According to HSE06 ΔSCF on r2SCAN+rVV10 geometries, a C atom (in a molecule with no bond to the surface; bonded to 3 H and N; one of 4 alike) of intact adsorbed SiH2(NMe2)2 on (101)-oriented α-cristobalite SiO₂ with a single-silanol surface concentration of 4.9 × 10¹⁴ cm⁻² (coverage 0.61 per nm²) (remark: its lab check passed, but had no case like this) has a C 1s binding energy (referenced to the vacuum level of the adsorbate-free surface, calibrated to one measured line) of 291.67 eV.